Calculations on Pd substituting for Rh in Ti2Ru3RhAl2 (P4/mmm) (1 in 4) with DFT-PBEsol yield an average DOS within approximately ±0.4 eV of the Fermi level of 0.456 states/eV per atom. Calculations on ordered Ti₃In₀.₅Ga₀.₅ (No. 187) with DFT-r2SCAN yield an average DOS within approximately ±0.4 eV of the Fermi level of 0.958 states/eV per atom. With r2SCAN+SOC, we obtain for Hf₂Au (No. 139) (-0.75% biaxial strain in the (001) plane) an average DOS within approximately ±0.4 eV of the Fermi level of 0.407 states/eV per atom. Calculations on a neutral C interstitial in LaY (R3m) (24-atom cell) with DFT (LDA) yield an average DOS within approximately ±0.4 eV of the Fermi level of 1.447 states/eV per atom. With rev-vdW-DF2, we obtain for neutral antisite W on the S sublattice (W_S) (site 2 of 3) in TaWS₃Te (No. 156) (24-atom simulation cell) an average DOS within approximately ±0.4 eV of the Fermi level of 0.411 states/eV per atom. With rVV10, we obtain for Li on the Cu site (Li_Cu) in SnCuO₂ (No. 99) (substitution level 1/8) (remark: doubtful) an average DOS within approximately ±0.4 eV of the Fermi level of 0.441 states/eV per atom. Calculations on a neutral W vacancy (next to 8 W) in NbW3 (P4/mmm) (32-atom cell) with DFT-PBEsol yield an average DOS within approximately ±0.4 eV of the Fermi level of 0.572 states/eV per atom. With DFT-PBE, we obtain for a neutral interstitial C atom (Cᵢ) in D019 Mg₀.₇₅Cd₀.₂₅ (24-atom simulation cell) (remark: doubtful) an average DOS within approximately ±0.4 eV of the Fermi level of 0.392 states/eV per atom. Calculations on vanadium on the Ti site in TiTaC₂ (No. 59) (substitution level 1/8) with DFT-r2SCAN yield an average DOS within approximately ±0.4 eV of the Fermi level of 0.293 states/eV per atom. Calculations on Mo₆CoIr (No. 200) with DFT-PBE yield an average DOS within approximately ±0.4 eV of the Fermi level of 1.159 states/eV per atom, a spin polarization P close to the Fermi level of -7.92 % and a maximum atom-resolved spin moment of 1.187 Bohr magnetons. With optB88-vdW, we obtain for Mo (Im-3m) an average DOS within approximately ±0.4 eV of the Fermi level of 0.649 states/eV per atom. With DFT-PBE, we obtain for 1T-titanium(IV) sulfide (+1.5% biaxial strain in the (0001) plane) (remark: doubtful: the average over energy may be far from the value at the Fermi level itself, and can even change the other way) an average DOS within approximately ±0.4 eV of the Fermi level of 0.206 states/eV per atom. Calculations on Nb on the Zr site (Nb_Zr) (site 2 of 2) in ordered Zr₀.₅Ti₀.₅Si (No. 26) (12.5% Nb substitution) with DFT-r2SCAN yield an average DOS within approximately ±0.4 eV of the Fermi level of 0.356 states/eV per atom. With DFT-PBEsol, we obtain for neutral antisite Te on the Pt sublattice (Te_Pt) (next to 3 Pt and 3 Te) in Pt₂Te₃ (No. 12) (30-atom simulation cell) an average DOS within approximately ±0.4 eV of the Fermi level of 0.394 states/eV per atom. Calculations on O on the N site (O_N) (site 6 of 6) in Hf₂TiNb₃N₆ (No. 156) (16.7% O substitution) with DFT (LDA) yield an average DOS within approximately ±0.4 eV of the Fermi level of 0.360 states/eV per atom. With PBEsol+D3(BJ), we obtain for AgAlTe₂ (silver aluminium telluride) (No. 166) an average DOS within approximately ±0.4 eV of the Fermi level of 0.322 states/eV per atom. With DFT-PBE, we obtain for ZnSnN₂ (zinc tin nitride) (No. 187) (remark: doubtful) an average DOS within approximately ±0.4 eV of the Fermi level of 0.106 states/eV per atom. Calculations on Si3CGe2 (P3m1) with DFT-r2SCAN yield an average DOS within approximately ±0.4 eV of the Fermi level of 0.112 states/eV per atom. With DFT-r2SCAN, we obtain for SrSi2 (Fddd) (remark: doubtful) an average DOS within approximately ±0.4 eV of the Fermi level of 0.275 states/eV per atom. Calculations on Ti on the Nb site (Ti_Nb) (site 2 of 3) in TaNb₅N₆ (No. 187) (6.67% Ti substitution) with DFT-r2SCAN yield an average DOS within approximately ±0.4 eV of the Fermi level of 0.203 states/eV per atom. With DFT-r2SCAN, we obtain for a neutral Si vacancy (3-fold site) in GeSiC (P3m1) (24-atom cell) an average DOS within approximately ±0.4 eV of the Fermi level of 0.133 states/eV per atom. Calculations on Cu₄SnN₄ (No. 215) with DFT-PBE yield an average DOS within approximately ±0.4 eV of the Fermi level of 0.741 states/eV per atom. Calculations on Ba on the Cs site (Ba_Cs) in CsOs₂O₆ (No. 141) (substitution level 1/4) with DFT-PBEsol yield an average DOS within approximately ±0.4 eV of the Fermi level of 0.561 states/eV per atom. Calculations on YNi2Si2 (I4/mmm) with MS2 yield an average DOS within approximately ±0.4 eV of the Fermi level of 0.593 states/eV per atom.